HfWN2 (P-6m2) / DFT (PBE) / N(E) within ~0.4 eV of EF: 0.179 states/eV per atom
GaAlSb2 (R3m) / DFT (PBE) / cell length a: 4.399 angstrom / unit cell dimension c: 21.55 angstrom
MoB2, (11-20)-oriented slab, about 11 Å thick, with W for the outermost Mo / r2SCAN meta-GGA / workfunction: 5.27 eV
Zr3CN2 (P-3m1) / DFT (PBEsol) / volume per atom: 12.1 Å³ per atom